Calculated properties

beta-cristobalite SiO₂ [I-42d, tetragonal]; DFT-r2SCAN; volumetric mass density: 2.22 g/cm³; energy above the convex hull of competing phases: 5 meV per atom; vs experiment: SiO2 (hexagonal): density = 2650 kg/m³ (298 K)
TaCu₃Po₄ [Fmm2, orthorhombic]; AMSET without the carriers' screening of phonons (r2SCAN's bands fitted to HSE06's, with spin-orbit coupling); electron mobility at 900 K (AMSET): 13 cm²/Vs; n-type PF_max at 900 K calculated with AMSET: 25.2 μW/(cm K²); AMSET-predicted Seebeck coefficient α at 900 K for 10¹⁹ cm⁻³ electron doping: -545 μV/K; maximum n-type thermoelectric figure of merit at 900 K for an assumed κ_L: 1.39; μ_e (AMSET, 900 K, second-best axis): 13 cm²/Vs; electron POP scattering rate at 900 K (undoped crystal): 62.8 per ps